r2SCAN+rVV10 predicts that Ba2Au3SnSb4 in P-4m2 has a plasma frequency of 4.21 eV, a Fermi velocity vF (rms) of 8.15 ×10⁵ m/s, a ρλ of 25.7 ×10⁻¹⁶ Ω m², a minimum plasma frequency of 1.08 eV, an ωp,max of 5.10 eV and a figure of merit ρλ along the optimal transport axis of 18.0 ×10⁻¹⁶ Ω m².
r2SCAN gives Ho₂Au₂In in P4/mbm, No. 127 a plasma frequency of 4.02 eV, a Fermi velocity vF (rms) of 4.96 ×10⁵ m/s, a ρλ of 16.8 ×10⁻¹⁶ Ω m², a minimum plasma frequency of 3.02 eV, an ωp,max of 5.51 eV and a figure of merit ρλ along the optimal transport axis of 9.30 ×10⁻¹⁶ Ω m².
r2SCAN predicts that SbP₅ in P2₁/m, No. 11 has a plasma frequency of 1.29 eV, a Fermi velocity vF (rms) of 3.59 ×10⁵ m/s, a ρλ of 112 ×10⁻¹⁶ Ω m², a minimum plasma frequency of 1.08 eV, an ωp,max of 1.39 eV and a figure of merit ρλ along the optimal transport axis of 96.3 ×10⁻¹⁶ Ω m².
r2SCAN gives Sr₂PdPtAl₄ in Amm2, No. 38 a plasma frequency of 4.20 eV, a Fermi velocity vF (rms) of 5.75 ×10⁵ m/s, a ρλ of 17.2 ×10⁻¹⁶ Ω m², a minimum plasma frequency of 3.46 eV, an ωp,max of 4.63 eV and a figure of merit ρλ along the optimal transport axis of 14.8 ×10⁻¹⁶ Ω m².
r2SCAN predicts that MnCo₂Zn in P4/mmm, No. 123 has a plasma frequency of 3.30 eV, a Fermi velocity vF (rms) of 2.02 ×10⁵ m/s, a ρλ of 11.2 ×10⁻¹⁶ Ω m², a minimum plasma frequency of 1.85 eV, an ωp,max of 3.83 eV and a figure of merit ρλ along the optimal transport axis of 8.13 ×10⁻¹⁶ Ω m².
r2SCAN gives Y2NiGaGe5 in Amm2 a plasma frequency of 4.23 eV, a Fermi velocity vF (rms) of 6.05 ×10⁵ m/s, a ρλ of 18.4 ×10⁻¹⁶ Ω m², a minimum plasma frequency of 1.91 eV, an ωp,max of 5.03 eV and a figure of merit ρλ along the optimal transport axis of 12.8 ×10⁻¹⁶ Ω m².
r2SCAN predicts that Ti2Ni2PdPtAl2 in P-4m2 has a plasma frequency of 3.95 eV, a Fermi velocity vF (rms) of 3.17 ×10⁵ m/s, a ρλ of 10.6 ×10⁻¹⁶ Ω m², a minimum plasma frequency of 3.94 eV, an ωp,max of 3.97 eV and a figure of merit ρλ along the optimal transport axis of 10.5 ×10⁻¹⁶ Ω m².
r2SCAN gives V₆Mo₅Sn in Immm, No. 71 a plasma frequency of 3.43 eV, a Fermi velocity vF (rms) of 3.06 ×10⁵ m/s, a ρλ of 14.0 ×10⁻¹⁶ Ω m², a minimum plasma frequency of 3.29 eV, an ωp,max of 3.59 eV and a figure of merit ρλ along the optimal transport axis of 12.4 ×10⁻¹⁶ Ω m².
r2SCAN predicts that Pd₁₄AlSn in P4/mmm, No. 123 has a plasma frequency of 4.55 eV, a Fermi velocity vF (rms) of 3.52 ×10⁵ m/s, a ρλ of 9.84 ×10⁻¹⁶ Ω m², a minimum plasma frequency of 4.26 eV, an ωp,max of 4.69 eV and a figure of merit ρλ along the optimal transport axis of 9.56 ×10⁻¹⁶ Ω m².
r2SCAN predicts that Mn23B2C4 in Imm2 has a plasma frequency of 0.95 eV, a Fermi velocity vF (rms) of 0.80 ×10⁵ m/s, a ρλ of 46.8 ×10⁻¹⁶ Ω m², a minimum plasma frequency of 0.89 eV, an ωp,max of 1.06 eV and a figure of merit ρλ along the optimal transport axis of 39.8 ×10⁻¹⁶ Ω m².
r2SCAN gives Pd₅Si in Cm, No. 8 a plasma frequency of 5.32 eV, a Fermi velocity vF (rms) of 5.48 ×10⁵ m/s, a ρλ of 10.3 ×10⁻¹⁶ Ω m², a minimum plasma frequency of 4.77 eV, an ωp,max of 5.64 eV and a figure of merit ρλ along the optimal transport axis of 8.62 ×10⁻¹⁶ Ω m².
r2SCAN predicts that BaSnGe in P6₃/mmc, No. 194 has a plasma frequency of 1.17 eV, a Fermi velocity vF (rms) of 4.09 ×10⁵ m/s, a ρλ of 156 ×10⁻¹⁶ Ω m², a minimum plasma frequency of 0.98 eV, an ωp,max of 1.25 eV and a figure of merit ρλ along the optimal transport axis of 139 ×10⁻¹⁶ Ω m².
r2SCAN+rVV10 gives Na₃Tl₂TaSe₆ in C2/m, No. 12 a plasma frequency of 1.97 eV, a Fermi velocity vF (rms) of 5.14 ×10⁵ m/s, a ρλ of 68.5 ×10⁻¹⁶ Ω m², a minimum plasma frequency of 0.30 eV, an ωp,max of 2.48 eV and a figure of merit ρλ along the optimal transport axis of 43.5 ×10⁻¹⁶ Ω m².
r2SCAN+rVV10 predicts that CuZnCr4Te8 in F-43m has a plasma frequency of 2.15 eV, a Fermi velocity vF (rms) of 4.35 ×10⁵ m/s, a ρλ of 47.4 ×10⁻¹⁶ Ω m² and a spin polarization P of the electric current of 26 %.
r2SCAN predicts that YRh₂GaGe in I4mm, No. 107 has a plasma frequency of 4.89 eV, a Fermi velocity vF (rms) of 6.74 ×10⁵ m/s, a ρλ of 14.5 ×10⁻¹⁶ Ω m², a minimum plasma frequency of 4.09 eV, an ωp,max of 6.19 eV and a figure of merit ρλ along the optimal transport axis of 9.33 ×10⁻¹⁶ Ω m².
r2SCAN gives Th₂Fe₁₇H₃ in R3̄m, No. 166 a plasma frequency of 2.65 eV, a Fermi velocity vF (rms) of 2.58 ×10⁵ m/s, a ρλ of 23.6 ×10⁻¹⁶ Ω m², a minimum plasma frequency of 2.48 eV, an ωp,max of 2.96 eV and a figure of merit ρλ along the optimal transport axis of 21.4 ×10⁻¹⁶ Ω m².
r2SCAN predicts that La₂MgRuC in P4/mmm, No. 123 has a plasma frequency of 3.58 eV, a Fermi velocity vF (rms) of 4.59 ×10⁵ m/s, a ρλ of 19.4 ×10⁻¹⁶ Ω m², a minimum plasma frequency of 3.39 eV, an ωp,max of 3.93 eV and a figure of merit ρλ along the optimal transport axis of 16.8 ×10⁻¹⁶ Ω m².
r2SCAN gives Y2IrSb in Amm2 a plasma frequency of 2.28 eV, a Fermi velocity vF (rms) of 3.77 ×10⁵ m/s, a ρλ of 38.7 ×10⁻¹⁶ Ω m², a minimum plasma frequency of 0.88 eV, an ωp,max of 2.92 eV and a figure of merit ρλ along the optimal transport axis of 25.4 ×10⁻¹⁶ Ω m².
r2SCAN+rVV10 gives LiPu2Cl8 in C2/m a plasma frequency of 0.54 eV, a Fermi velocity vF (rms) of 0.75 ×10⁵ m/s, a ρλ of 133 ×10⁻¹⁶ Ω m², a minimum plasma frequency of 0.06 eV, an ωp,max of 0.93 eV and a figure of merit ρλ along the optimal transport axis of 45.5 ×10⁻¹⁶ Ω m².
r2SCAN predicts that YPtZn in P-62m has a plasma frequency of 3.79 eV, a Fermi velocity vF (rms) of 3.61 ×10⁵ m/s, a ρλ of 14.1 ×10⁻¹⁶ Ω m², a minimum plasma frequency of 3.14 eV, an ωp,max of 4.83 eV and a figure of merit ρλ along the optimal transport axis of 8.78 ×10⁻¹⁶ Ω m².
r2SCAN predicts that Y₃GaSi in Cmmm, No. 65 has a plasma frequency of 1.63 eV, a Fermi velocity vF (rms) of 2.70 ×10⁵ m/s, a ρλ of 52.4 ×10⁻¹⁶ Ω m², a minimum plasma frequency of 1.37 eV, an ωp,max of 1.97 eV and a figure of merit ρλ along the optimal transport axis of 36.5 ×10⁻¹⁶ Ω m².
r2SCAN gives ZrTi2Se4 in C2/m a plasma frequency of 1.77 eV, a Fermi velocity vF (rms) of 2.63 ×10⁵ m/s, a ρλ of 43.1 ×10⁻¹⁶ Ω m², a minimum plasma frequency of 0.98 eV, an ωp,max of 2.44 eV and a figure of merit ρλ along the optimal transport axis of 23.4 ×10⁻¹⁶ Ω m².
r2SCAN gives DyAgSn in P6₃mc, No. 186 a plasma frequency of 1.91 eV, a Fermi velocity vF (rms) of 5.23 ×10⁵ m/s, a ρλ of 78.3 ×10⁻¹⁶ Ω m², a minimum plasma frequency of 1.31 eV, an ωp,max of 2.14 eV and a figure of merit ρλ along the optimal transport axis of 64.3 ×10⁻¹⁶ Ω m².
r2SCAN gives Pd4Pt3Ga in C2/m a plasma frequency of 4.76 eV, a Fermi velocity vF (rms) of 3.38 ×10⁵ m/s, a ρλ of 8.21 ×10⁻¹⁶ Ω m², a minimum plasma frequency of 3.82 eV, an ωp,max of 5.64 eV and a figure of merit ρλ along the optimal transport axis of 5.92 ×10⁻¹⁶ Ω m².